According to LDA, TiO₂(B) (C2/m, no. 12) (+2.4% axial strain in the [010] direction) has an average electron effective mass of 2.15 mₑ. Experiment gives unstrained TiO2 (anatase, I41/amd) an electron mass of 1 m_e (single crystal).
At the r2SCAN+D3(BJ) level, In4Al3GaO12 (R3) shows a volume per atom of 10.3 Å^3/atom.
According to HSEsol, brannerite-type CdV2O6 (C2/m) (+3% biaxial strain in the (010) plane) has a computed lowest direct bandgap of 3.752 eV.
At the r2SCAN+D3(BJ) level, Be (P4₂/mnm, no. 136) (remark: doubtful: it includes the strain energy of another functional's geometry) shows a structural energy difference ΔE relative to the bcc phase of -43.76 meV atom⁻¹.